crystal; system; functional; remark; result
O vacancy with 2 added F atoms near the amorphous SiO2/amorphous InGaZnO4 interface; distance from interface 1 into the amorphous SiO2: 0.3 Å; DFT-r2SCAN; "one site in one model; the same calculation in HSE06 missed its lab check"; trap energy ET − EV for the +1/0 transition, with respect to the a-InGaZnO4 valence band 0.06 eV
V_O near the a-Al2O3/a-InGaZnO4 interface; at a depth of 1.2 Å in amorphous Al2O3 from interface 1, with 2 Al and 1 Ga nearest neighbors; HISS; "one site in one model; one charge is only metastable; includes a wider rearrangement of the stack; not converged with the cell's size; a lower structure may be missing; the same calculation in HSE06 missed its lab check"; "trap energy ET − EV for the +2/+1 transition, with respect to the a-InGaZnO4 valence band 4.78 eV; trap energy ET − EV for the +2/0 transition, with respect to the a-InGaZnO4 valence band 3.86 eV"